{"compound": "Cd4AgAl3", "space_group": "#123", "method": "r2SCAN", "DOS near EF (about ±0.2 eV) [states/eV per atom]": 0.334}
{"compound": "NiAg5In4", "space_group": "#12", "system": "(001) plane strained biaxially by +1.2%", "method": "HSE06", "calculated bandgap energy [eV]": 0.0}
{"compound": "B1 GaP", "method": "LDA (VWN)", "calculated bandgap energy [eV]": 0.0, "experiment": "GaP (F-43m): band gap 2.26 eV (approximate)"}
{"compound": "Cr3Pb3STe5", "space_group": "#8", "method": "r2SCAN", "V/N [A^3/atom]": 28}
{"compound": "Pt3RuNi4", "space_group": "#25", "method": "HSE06", "remark": "doubtful", "V/N [A^3/atom]": 13}
{"compound": "μ-Ta7Co6", "system": "(0001) plane strained biaxially by +1%", "method": "PBEsol", "DOS near EF (about ±0.4 eV) [states/eV per atom]": 1.027, "energy difference ΔE with respect to the unstrained lattice [meV/atom]": 3.685, "mean biaxial stress (tension positive) [GPa]": 4.337}
{"compound": "Fr2NaLiSe2", "space_group": "#115", "method": "r2SCAN", "strong-absorption onset (α = 10 μm⁻¹) [eV]": 3.554, "reflectivity at 589 nm [%]": 14.62, "refractive index n (λ = 589 nm)": 2.238, "optical extinction coefficient at a wavelength of 589 nm": 0.000, "refractive index n (λ = 193 nm)": 1.572, "optical extinction coefficient at a wavelength of 193 nm": 1.276}
{"compound": "TaMo3", "space_group": "#71", "system": "[001] axis strained uniaxially by -2%", "method": "PBEsol", "V/N [A^3/atom]": 16}
{"compound": "Nb2WVS8", "space_group": "Pmm2", "method": "r2SCAN+D3(BJ)", "V/N [A^3/atom]": 19}
{"compound": "MgPd5Sn", "space_group": "P4/mmm", "method": "r2SCAN", "density [g/cc]": 9.453, "average distance from each atom to its closest neighbor [Å]": 2.704, "cell length a [Å]": 3.990, "unit-cell edge length c [Å]": 7.450, "average distance from the Pd site to the atoms in its nearest-neighbour shell [Å]": 2.784}
{"compound": "CrBi4Te7", "space_group": "#12", "system": "(010) plane strained biaxially by +1.6%", "method": "CHGNet 0.3.0 (machine-learned potential)", "V/N [A^3/atom]": 33}
{"compound": "K2InH5", "space_group": "P4/mmm", "method": "PBEsol", "harmonic mean of the directional hole effective masses [m0]": 0.644, "Hill-averaged shear modulus GH [GPa]": 10.74, "Young's modulus (Voigt–Reuss–Hill average) [GPa]": 26.87, "elastic constant C11 [GPa]": 34.43, "elastic constant C12 [GPa]": 1.26}
{"compound": "Sc2AsTe", "space_group": "#194", "method": "r2SCAN", "DOS near EF (about ±0.2 eV) [states/eV per atom]": 0.535, "Hill-averaged shear modulus GH [GPa]": 54.15, "Young's modulus (Voigt–Reuss–Hill average) [GPa]": 132.6, "elastic constant C11 [GPa]": 140.6, "elastic constant C12 [GPa]": 43.99, "elastic constant C13 [GPa]": 52.50}
{"compound": "In2Al2P3Sb", "space_group": "#160", "method": "OFR2", "calculated bandgap energy [eV]": 0.0}
{"compound": "Hf5Mn4Ru", "space_group": "#123", "method": "N12", "DOS near EF (about ±0.2 eV) [states/eV per atom]": 1.042, "DOS spin polarization near EF [%]": -53.82, "largest atomic spin magnetic moment [μ_B]": 0.793}
{"compound": "In4Ga2AlP7", "space_group": "R3m", "system": "+1% uniaxial strain along [1-100]", "method": "r2SCAN", "cell length a [Å]": 4.065, "unit-cell edge length c [Å]": 69.35, "density [g/cc]": 4.258, "average distance from each atom to its closest neighbor [Å]": 2.430, "shortest bond length from P to its first coordination sphere [Å]": 2.354, "longest P bond length in the first coordination shell [Å]": 2.562}